Computed values

| Compound | Space group | System | Functional | Longest distance from Ta to its first shell of neighbours [Å] | Mean transverse strain [%] |
|---|---|---|---|---|---|
| Ta2O5 | Cm | +4.5% uniaxial strain along [001] | GGA-PBE | 2.286 | -1.005 |